1. Sr2Pd4ZnIn3 [P-4m2]: DFT (r2SCAN) density 7.39 g/cm³